Calculated properties

Calculations on CdF₈Ni₂Zn (Cmmm, #65) with r2SCAN+U yield an electrons per atom (filled shells, F 2p) of 5.8 and a band centre from the valence band top (filled shells, F 2p) of -2.99 eV. Calculations on Sr3GeSe4 (Pmn21) with r2SCAN+rVV10 shifted to the HSE06 gap yield a calculated onset above band gap of 0.00 eV, an onset of direct absorption at 10 per μm of 3.14 eV, a direct absorption at 589 nm of 0.00 per μm and an efficiency of an ideal solar cell 0.5 μm thick by direct absorption of 12.1 %. Calculations on C8H8ClCuN2 (P-1) with HSE06 yield a calculated least direct gap of 4.42 eV and a calculated band gap with spin-orbit coupling of 4.33 eV. Calculations on Al₃Cu₂Ni (Cmmm, #65) with r²SCAN yield a plasma frequency of 6.38 eV, a rms Fermi velocity of 11.3 ×10⁵ m/s, a resistivity times mean free path of 13.9 ×10⁻¹⁶ Ω m², a lowest plasma frequency of 6.04 eV, a highest plasma frequency of 6.75 eV and a resistivity times mean free path along best axis of 12.7 ×10⁻¹⁶ Ω m². With r²SCAN, we obtain for YAu6In (C2/m) an elastic constant (C11) of 169 GPa, an elastic constant (C12) of 106 GPa, an elastic constant (C13) of 95.8 GPa, an elastic constant (C22) of 122 GPa, an elastic constant (C23) of 107 GPa and an elastic constant (C33) of 154 GPa. With r²SCAN, we obtain for CoFeHfSc (P4mm, #99) a states at Fermi level with spin-orbit coupling of 0.25 per eV per atom and a cohesive energy with spin-orbit coupling of 5.02 eV/atom. With r²SCAN, we obtain for AlV₃Zn₃ (P6₃/m, #176) a formation energy of -0.11 eV/atom. Calculations on As₂CuLa (I4/mmm, #139) with r²SCAN yield a mean interband ε2 from 800 to 2500 nm of 16. Calculations on Cs₂KO₅Pu (Immm, #71) with r²SCAN yield a sizes of spin moments (with spin-orbit coupling, Pu) of 1.03 μB. With r²SCAN, we obtain for Fe₄GaIr₂Si (P-4m2, #115) an electrons per atom (filled shells, Ga 4p) of 2.7, a band centre from the Fermi level (filled shells, Ga 4p) of -4.43 eV, an electrons per atom (filled shells, Si 3p) of 3.0 and a band centre from the Fermi level (filled shells, Si 3p) of -5.15 eV. Calculations on NiO₁₀Pa₄ (P-1, #2) with r2SCAN+U yield a calculated band gap of 0.00 eV. With r²SCAN, we obtain for YbSbO3 (R-3) a volume of 15.1 Å³/atom.